Simulation summary

We ran r2SCAN+rVV10 on RbZnBrCl₂ in #11 and found that its Zn–Cl nearest-neighbor distance is 2.19 Å, its Zn–Br nearest-neighbor distance is 2.35 Å and its Rb–Cl nearest-neighbor distance is 3.29 Å.